Computed values

At the DFT-r2SCAN level, Zr2TaTe6 (C2/m) shows a density of 6.71 g/cm³, an energy above competing phases of 29 meV/atom, a cohesive energy of 4.48 eV/atom and a states at Fermi level of 0.40 per eV per atom.

According to DFT-r2SCAN, hexagonal Ni2 Ti3 Zn3 (#189) has a density of 6.65 g/cm³, an energy above competing phases of 48 meV/atom, a cohesive energy of 3.78 eV/atom and a states at Fermi level of 0.72 per eV per atom.

At the DFT-r2SCAN level, Hf2ZnN (P63/mmc) shows a density of 11.67 g/cm³, an energy above competing phases of 96 meV/atom, a cohesive energy of 5.79 eV/atom and a states at Fermi level of 0.37 per eV per atom.

According to DFT-r2SCAN, tetragonal Ba1 Te2 (#140) has a density of 5.49 g/cm³, an energy above competing phases of -12 meV/atom and a cohesive energy of 3.62 eV/atom.

At the r2SCAN+rVV10 level, rhombohedral ordered Sn0.125Ge0.875Te (#160) shows a density of 6.13 g/cm³, an energy above competing phases of 30 meV/atom and a cohesive energy of 3.31 eV/atom.

According to DFT-r2SCAN, monoclinic Fe1 Sb1 Te1 (#14) has a density of 8.24 g/cm³, an energy above competing phases of 111 meV/atom and a cohesive energy of 3.14 eV/atom. In experiments on it, the density is 7.97 g/cm³ (arsenopyrite type, 298 K, X-ray density).

According to DFT-r2SCAN, C49 ZrSi2 has a density of 4.87 g/cm³, an energy above competing phases of -4 meV/atom, a cohesive energy of 5.67 eV/atom and a states at Fermi level of 0.21 per eV per atom. Experiment gives it a density of 4.88 g/cm³ (orthorhombic, theoretical density).

At the DFT-r2SCAN level, BZT (Ba3ZnTa2O9) shows a density of 7.92 g/cm³, an energy above competing phases of -45 meV/atom and a cohesive energy of 6.38 eV/atom. When it is measured, the density is 7.92 g/cm³ (1:2 ordered hexagonal perovskite, theoretical density from lattice parameters).

At the DFT-r2SCAN level, B20 CoSi (P213) shows a density of 6.86 g/cm³, an energy above competing phases of -104 meV/atom, a cohesive energy of 5.18 eV/atom and a states at Fermi level of 0.14 per eV per atom. When it is measured, the density is 6.65 g/cm³ (cubic).

At the DFT-r2SCAN level, orthorhombic C1 Ti2 (#62) shows a density of 4.50 g/cm³, an energy above competing phases of 26 meV/atom, a cohesive energy of 6.38 eV/atom and a states at Fermi level of 0.68 per eV per atom.

According to DFT-r2SCAN, HfMo (Pm-3m) has a density of 12.56 g/cm³, a cohesive energy of 5.93 eV/atom and a states at Fermi level of 1.826 per eV per atom.

According to r2SCAN+rVV10, orthorhombic Au2 Ba1 Ge1 Se4 (#23) has a density of 6.92 g/cm³, an energy above competing phases of 9 meV/atom and a cohesive energy of 3.84 eV/atom.

According to DFT-r2SCAN, orthorhombic Co2 Cu1 Ge2 (#51) has a density of 8.62 g/cm³, an energy above competing phases of 25 meV/atom, a cohesive energy of 4.28 eV/atom and a states at Fermi level of 0.41 per eV per atom.

According to DFT-r2SCAN, tetragonal Ga1 Nb5 Sn2 (#140) has a density of 8.73 g/cm³, an energy above competing phases of -20 meV/atom, a cohesive energy of 5.50 eV/atom and a states at Fermi level of 0.55 per eV per atom.

According to DFT-r2SCAN, trigonal Ga7 Y2 (#164) has a density of 6.51 g/cm³, an energy above competing phases of 32 meV/atom, a cohesive energy of 3.62 eV/atom and a states at Fermi level of 0.29 per eV per atom.

According to DFT-r2SCAN, tetragonal WSi2 has a density of 9.90 g/cm³, an energy above competing phases of -101 meV/atom, a cohesive energy of 6.08 eV/atom and a states at Fermi level of 0.06 per eV per atom. When WSi2 (I4/mmm) is measured, the density is 9870 kg/m³, or 9.87 g/cm³ (C11b).

At the DFT-r2SCAN level, orthorhombic Ba1 Ni2 Si2 (#63) shows a density of 5.23 g/cm³, an energy above competing phases of -36 meV/atom, a cohesive energy of 4.73 eV/atom and a states at Fermi level of 0.31 per eV per atom.

According to DFT-r2SCAN, Ta2B (I4/mcm) has a density of 15.20 g/cm³, an energy above competing phases of 33 meV/atom, a cohesive energy of 7.95 eV/atom and a states at Fermi level of 0.44 per eV per atom. In experiments on it, the density is 15.2 g/cm³ (tetragonal).

At the DFT-r2SCAN level, PbSb2O6-type SrSb2O6 (P-31m) shows a density of 5.42 g/cm³, an energy above competing phases of -104 meV/atom and a cohesive energy of 4.74 eV/atom.

According to DFT-r2SCAN, tetragonal Mg1 N5 Ti4 (#87) has a density of 5.00 g/cm³, an energy above competing phases of -2 meV/atom, a cohesive energy of 6.25 eV/atom and a states at Fermi level of 0.26 per eV per atom.

According to DFT-r2SCAN, ScSe2 (C2/m) has a density of 4.59 g/cm³, an energy above competing phases of 58 meV/atom and a cohesive energy of 4.61 eV/atom.

According to DFT-r2SCAN, hexagonal Hf1 Ni2 Sb1 (#194) has a density of 11.15 g/cm³, a cohesive energy of 5.09 eV/atom and a states at Fermi level of 0.66 per eV per atom.

According to DFT-r2SCAN, orthorhombic As2 Rb2 Si1 (#72) has a density of 3.56 g/cm³, an energy above competing phases of -96 meV/atom and a cohesive energy of 2.96 eV/atom.

At the DFT-r2SCAN level, tetragonal ordered Zr0.8Ti0.2N (#87) shows a density of 6.91 g/cm³, an energy above competing phases of 49 meV/atom, a cohesive energy of 7.04 eV/atom and a states at Fermi level of 0.37 per eV per atom.